Simulation summary

Q: What does rSCAN give for Nb2Tl in I4/mmm?
A: The formation energy is 0.18 eV per atom.

Task: estimate the MS0 result for ordered Mg0.5Zn0.5Y in Fm-3m.
Answer: formation energy -0.21 eV per atom

Q: What does HSE06 give for LaSeO3Cl in P2_1/m?
A: The formation energy is -2.11 eV per atom.

Q: What does HSE06 give for Ta3Ga4 in Immm?
A: The formation energy is -0.14 eV per atom.

Q: What does PBEsol+D3(BJ) give for NaInTe2 in P-4m2?
A: The formation energy is -0.42 eV per atom.

Task: estimate the HSE06 result for In3P2 in P-3m1.
Answer: formation energy 0.06 eV per atom

Q: What does BLYP give for NiAu5 in Cmmm (remark: doubtful: it includes the strain energy of another functional's geometry)?
A: The formation energy is 0.12 eV per atom.

Task: estimate the PET-MAD-S 1.6 (machine-learned potential) result for ordered Mo0.5W0.5S3 in C2/m.
Answer: formation energy -0.39 eV per atom

Q: What does PBEsol give for Ga4NPAs2 in I-4?
A: The formation energy is -0.30 eV per atom.

Q: What does optB88-vdW give for TiRu2IrAl2 in Cmmm (remark: doubtful: it includes the strain energy of another functional's geometry)?
A: The formation energy is -0.84 eV per atom.

Q: What does PBEsol give for ZrAu5Sb in P4/mmm?
A: The formation energy is -0.20 eV per atom.

Task: estimate the rev-vdW-DF2 result for ScSb3S6 in R-3 (remark: doubtful: it includes the strain energy of another functional's geometry).
Answer: formation energy -0.73 eV per atom